First-principles data

At the r²SCAN level, a (1 0 0)-oriented surface of monoclinic AgSbSe (P2₁/c, monoclinic) shows a work function of 4.3 eV.